Crystal	Symmetry	System	Method	Remark	Result
4H-carborundum	-	Be_Si-B_C pair, lowest formation energy configuration for each q	DFT-HSE06	not checked against measurements	lowest of the three principal elastic dipole components, charge -1, Fermi level pinned to the VBM (positive = lattice dilation) -0.6 eV; second-largest principal value of the elastic dipole tensor Pij at q = -1 with the Fermi level at the valence band edge (positive sign for expansion) 7.2 eV; highest elastic dipole principal value for the defect with charge -1, Fermi level at the top of the valence band (expansion positive) 11.5 eV
monoclinic HfO2	P21/c	S on O's site next to Ti on Hf's site, in its lowest form at each charge	DFT-r2SCAN	the supercell may bias an open shell's anisotropy; not checked against measurements	lowest of the three principal elastic dipole components, charge -2, Fermi level pinned to the VBM (positive = lattice dilation) -1.2 eV; second-largest principal value of the elastic dipole tensor Pij at q = -2 with the Fermi level at the valence band edge (positive sign for expansion) 10.6 eV; highest elastic dipole principal value for the defect with charge -2, Fermi level at the top of the valence band (expansion positive) 21.1 eV
wurtzite GaN	P63mc	S on N's site next to a vacancy of N, in its lowest form at each charge	DD-r2SCAN	not checked against measurements	lowest principal elastic dipole moment at charge 0 (positive sign: defect expands the lattice) 4.1 eV; second-largest principal component of the elastic dipole tensor for charge state 0 (positive if the defect expands the lattice) 11.0 eV; maximum eigenvalue of the elastic dipole tensor Pij for q = 0 (positive = expansive) 27.4 eV
HfSiO4 (hafnium(IV) silicate)	I41/amd	Ti_Hf-B_Si pair, lowest formation energy configuration for each q	DFT-HSE06	the pair may not be bound; the supercell may bias an open shell's anisotropy; not checked against measurements	lowest of the three principal elastic dipole components, charge -2, Fermi level pinned to the VBM (positive = lattice dilation) -12.1 eV; second-largest principal value of the elastic dipole tensor Pij at q = -2 with the Fermi level at the valence band edge (positive sign for expansion) -7.9 eV; highest elastic dipole principal value for the defect with charge -2, Fermi level at the top of the valence band (expansion positive) -6.6 eV
diamond cubic elemental silicon	-	Ni_i-Zn_Si pair, lowest formation energy configuration for each q	DFT-r2SCAN	the spin is unsure	lowest principal elastic dipole moment at charge 0 (positive sign: defect expands the lattice) -0.9 eV; second-largest principal component of the elastic dipole tensor for charge state 0 (positive if the defect expands the lattice) -0.9 eV; maximum eigenvalue of the elastic dipole tensor Pij for q = 0 (positive = expansive) 8.4 eV
baddeleyite (zirconium oxide)	-	Si_Zr-Sc_Zr pair, lowest formation energy configuration for each q	DFT-r2SCAN	not checked against measurements	lowest of the three principal elastic dipole components, charge -1, Fermi level pinned to the VBM (positive = lattice dilation) -7.9 eV; second-largest principal value of the elastic dipole tensor Pij at q = -1 with the Fermi level at the valence band edge (positive sign for expansion) 1.8 eV; highest elastic dipole principal value for the defect with charge -1, Fermi level at the top of the valence band (expansion positive) 8.1 eV
ordered Hf0.5Zr0.5O2	Pc	Mg_Hf-La_Hf pair, alloy with ordered site occupancies, energetically preferred defect structure taken separately for each charge	DFT-HSE06	the pair may not be bound; not checked against measurements	lowest of the three principal elastic dipole components, charge -3, Fermi level pinned to the VBM (positive = lattice dilation) 12.2 eV; second-largest principal value of the elastic dipole tensor Pij at q = -3 with the Fermi level at the valence band edge (positive sign for expansion) 24.2 eV; highest elastic dipole principal value for the defect with charge -3, Fermi level at the top of the valence band (expansion positive) 31.1 eV
wurtzite AlN	P63mc	Ca on Al's site next to Li on Al's site, in its lowest form at each charge	DFT-HSE06	the pair may not be bound; not checked against measurements	lowest of the three principal elastic dipole components, charge -3, Fermi level pinned to the VBM (positive = lattice dilation) -3.1 eV; second-largest principal value of the elastic dipole tensor Pij at q = -3 with the Fermi level at the valence band edge (positive sign for expansion) 36.3 eV; highest elastic dipole principal value for the defect with charge -3, Fermi level at the top of the valence band (expansion positive) 36.4 eV
β-Si3N4	P63/m	Ge on Si's site next to P on Si's site, in its lowest form at each charge	DFT-r2SCAN	not checked against measurements	lowest of the three principal elastic dipole components, charge +1, Fermi level pinned to the VBM (positive = lattice dilation) 0.4 eV; second-largest principal value of the elastic dipole tensor Pij at q = +1 with the Fermi level at the valence band edge (positive sign for expansion) 1.5 eV; highest elastic dipole principal value for the defect with charge +1, Fermi level at the top of the valence band (expansion positive) 3.1 eV
rutile germanium oxide	P42/mnm	V_Ge-Nb_Ge pair, minimum-energy geometry along the jump path	DFT-r2SCAN	a rival form or path lies close; not checked against measurements	lowest of the three principal elastic dipole components, charge -3, Fermi level pinned to the VBM (positive = lattice dilation) 11.6 eV; second-largest principal value of the elastic dipole tensor Pij at q = -3 with the Fermi level at the valence band edge (positive sign for expansion) 23.5 eV; highest elastic dipole principal value for the defect with charge -3, Fermi level at the top of the valence band (expansion positive) 25.9 eV
Cu2O	Pn-3m	interstitial Ca, in the lowest form on its migration path	DD-r2SCAN	a rival form or path lies close; not checked against measurements	lowest of the three principal elastic dipole components, charge +2, Fermi level pinned to the VBM (positive = lattice dilation) 7.4 eV; second-largest principal value of the elastic dipole tensor Pij at q = +2 with the Fermi level at the valence band edge (positive sign for expansion) 8.4 eV; highest elastic dipole principal value for the defect with charge +2, Fermi level at the top of the valence band (expansion positive) 9.4 eV
beta-gallia	C2/m	Zn_Ga-Mg_Ga pair, lowest formation energy configuration for each q	DD-r2SCAN	the pair may not be bound; not checked against measurements	lowest of the three principal elastic dipole components, charge -2, Fermi level pinned to the VBM (positive = lattice dilation) 6.8 eV; second-largest principal value of the elastic dipole tensor Pij at q = -2 with the Fermi level at the valence band edge (positive sign for expansion) 7.7 eV; highest elastic dipole principal value for the defect with charge -2, Fermi level at the top of the valence band (expansion positive) 9.6 eV
diamond-cubic Ge	Fd-3m	vacancy of Ge next to interstitial F, in its lowest form at each charge	DFT-r2SCAN	-	lowest principal elastic dipole moment at charge 0 (positive sign: defect expands the lattice) -11.2 eV; second-largest principal component of the elastic dipole tensor for charge state 0 (positive if the defect expands the lattice) -0.2 eV; maximum eigenvalue of the elastic dipole tensor Pij for q = 0 (positive = expansive) 7.3 eV
α-quartz silicon(IV) oxide	P3221	As_Si-Al_Si pair, lowest formation energy configuration for each q	HSEsol	the supercell may bias an open shell's anisotropy; not checked against measurements	lowest of the three principal elastic dipole components, charge +1, Fermi level pinned to the VBM (positive = lattice dilation) -1.5 eV; second-largest principal value of the elastic dipole tensor Pij at q = +1 with the Fermi level at the valence band edge (positive sign for expansion) -0.4 eV; highest elastic dipole principal value for the defect with charge +1, Fermi level at the top of the valence band (expansion positive) 2.5 eV
cubic Y2O3	Ia-3	interstitial Zn, in the lowest form on its migration path	DFT-HSE06	not checked against measurements	lowest of the three principal elastic dipole components, charge +2, Fermi level pinned to the VBM (positive = lattice dilation) 7.5 eV; second-largest principal value of the elastic dipole tensor Pij at q = +2 with the Fermi level at the valence band edge (positive sign for expansion) 9.8 eV; highest elastic dipole principal value for the defect with charge +2, Fermi level at the top of the valence band (expansion positive) 13.0 eV
BN	F-43m	C on B's site next to S on N's site, in its lowest form at each charge	DD-r2SCAN	the pair may not be bound; not checked against measurements	lowest of the three principal elastic dipole components, charge +2, Fermi level pinned to the VBM (positive = lattice dilation) 21.2 eV; second-largest principal value of the elastic dipole tensor Pij at q = +2 with the Fermi level at the valence band edge (positive sign for expansion) 21.5 eV; highest elastic dipole principal value for the defect with charge +2, Fermi level at the top of the valence band (expansion positive) 21.5 eV
cubic boron monoarsenide	F-43m	Si_i, minimum-energy geometry along the jump path	DFT-HSE06	a rival form or path lies close; not checked against measurements	lowest principal elastic dipole moment at charge 0 (positive sign: defect expands the lattice) 15.4 eV; second-largest principal component of the elastic dipole tensor for charge state 0 (positive if the defect expands the lattice) 20.6 eV; maximum eigenvalue of the elastic dipole tensor Pij for q = 0 (positive = expansive) 38.7 eV
α-beryllium monoxide	-	V_Be-Li_Be pair, lowest formation energy configuration for each q	DD-r2SCAN	the pair may not be bound; not checked against measurements	lowest of the three principal elastic dipole components, charge -2, Fermi level pinned to the VBM (positive = lattice dilation) -1.1 eV; second-largest principal value of the elastic dipole tensor Pij at q = -2 with the Fermi level at the valence band edge (positive sign for expansion) 20.7 eV; highest elastic dipole principal value for the defect with charge -2, Fermi level at the top of the valence band (expansion positive) 20.9 eV
rock-salt magnesium monoxide	-	Sc_Mg-Ga_Mg pair, lowest formation energy configuration for each q	DD-r2SCAN	the supercell may bias an open shell's anisotropy; not checked against measurements	lowest of the three principal elastic dipole components, charge -1, Fermi level pinned to the VBM (positive = lattice dilation) 16.1 eV; second-largest principal value of the elastic dipole tensor Pij at q = -1 with the Fermi level at the valence band edge (positive sign for expansion) 22.8 eV; highest elastic dipole principal value for the defect with charge -1, Fermi level at the top of the valence band (expansion positive) 25.3 eV
A-lanthanum(III) oxide	-	Hf_La-F_O pair, lowest formation energy configuration for each q	DFT-r2SCAN	the supercell may bias an open shell's anisotropy; not checked against measurements	lowest of the three principal elastic dipole components, charge -1, Fermi level pinned to the VBM (positive = lattice dilation) -3.0 eV; second-largest principal value of the elastic dipole tensor Pij at q = -1 with the Fermi level at the valence band edge (positive sign for expansion) 1.9 eV; highest elastic dipole principal value for the defect with charge -1, Fermi level at the top of the valence band (expansion positive) 6.6 eV
zinc-blende GaAs	F-43m	Cu on Ga's site next to S on As's site, in its lowest form at each charge	DD-r2SCAN	-	lowest of the three principal elastic dipole components, charge -1, Fermi level pinned to the VBM (positive = lattice dilation) -4.9 eV; second-largest principal value of the elastic dipole tensor Pij at q = -1 with the Fermi level at the valence band edge (positive sign for expansion) -4.6 eV; highest elastic dipole principal value for the defect with charge -1, Fermi level at the top of the valence band (expansion positive) -4.6 eV
zinc-blende AlAs	F-43m	interstitial Au, in the lowest form on its migration path	DFT-PBEsol	a rival form or path lies close; not checked against measurements	lowest of the three principal elastic dipole components, charge +1, Fermi level pinned to the VBM (positive = lattice dilation) 7.2 eV; second-largest principal value of the elastic dipole tensor Pij at q = +1 with the Fermi level at the valence band edge (positive sign for expansion) 8.7 eV; highest elastic dipole principal value for the defect with charge +1, Fermi level at the top of the valence band (expansion positive) 8.7 eV
rock-salt ZrN	Fm-3m	Cu on Zr's site	DFT-PBEsol	not checked against measurements	lowest principal value of the force dipole tensor (positive when it dilates the crystal) -2.8 eV; intermediate eigenvalue of the elastic dipole tensor (positive for lattice expansion) -2.8 eV; maximum eigenvalue of the elastic dipole tensor Pij (positive = expansive) -1.0 eV
sinoite (disilicon dinitride oxide)	-	O_N-N_O pair, lowest formation energy configuration for each q	DFT-HSE06	not checked against measurements	lowest of the three principal elastic dipole components, charge -2, Fermi level pinned to the VBM (positive = lattice dilation) -5.4 eV; second-largest principal value of the elastic dipole tensor Pij at q = -2 with the Fermi level at the valence band edge (positive sign for expansion) -0.6 eV; highest elastic dipole principal value for the defect with charge -2, Fermi level at the top of the valence band (expansion positive) 8.2 eV
cassiterite (tin(IV) oxide)	-	Sb_Sn-In_Sn pair, lowest formation energy configuration for each q	HSEsol	not checked against measurements	lowest principal elastic dipole moment at charge 0 (positive sign: defect expands the lattice) 1.3 eV; second-largest principal component of the elastic dipole tensor for charge state 0 (positive if the defect expands the lattice) 1.5 eV; maximum eigenvalue of the elastic dipole tensor Pij for q = 0 (positive = expansive) 2.1 eV
theta-aluminium oxide	-	V_Al-Hf_Al pair, lowest formation energy configuration for each q	DFT-r2SCAN	the supercell may bias an open shell's anisotropy; not checked against measurements	lowest of the three principal elastic dipole components, charge -1, Fermi level pinned to the VBM (positive = lattice dilation) -4.4 eV; second-largest principal value of the elastic dipole tensor Pij at q = -1 with the Fermi level at the valence band edge (positive sign for expansion) 13.0 eV; highest elastic dipole principal value for the defect with charge -1, Fermi level at the top of the valence band (expansion positive) 18.8 eV
zinc-blende gallium monophosphide	F-43m	O_P-Mg_Ga pair, lowest formation energy configuration for each q	DFT-HSE06	not checked against measurements	lowest principal elastic dipole moment at charge 0 (positive sign: defect expands the lattice) -8.0 eV; second-largest principal component of the elastic dipole tensor for charge state 0 (positive if the defect expands the lattice) -8.0 eV; maximum eigenvalue of the elastic dipole tensor Pij for q = 0 (positive = expansive) -6.2 eV
CaF2	Fm-3m	interstitial N, in the lowest form on its migration path	DFT-HSE06	a rival form or path lies close; the supercell may bias an open shell's anisotropy; not checked against measurements	lowest of the three principal elastic dipole components, charge -1, Fermi level pinned to the VBM (positive = lattice dilation) 4.3 eV; second-largest principal value of the elastic dipole tensor Pij at q = -1 with the Fermi level at the valence band edge (positive sign for expansion) 8.5 eV; highest elastic dipole principal value for the defect with charge -1, Fermi level at the top of the valence band (expansion positive) 9.4 eV
zinc-blende InP	F-43m	Ni on In's site, in its lowest form at each charge	DFT-r2SCAN	-	lowest of the three principal elastic dipole components, charge -1, Fermi level pinned to the VBM (positive = lattice dilation) -9.7 eV; second-largest principal value of the elastic dipole tensor Pij at q = -1 with the Fermi level at the valence band edge (positive sign for expansion) -9.7 eV; highest elastic dipole principal value for the defect with charge -1, Fermi level at the top of the valence band (expansion positive) -5.5 eV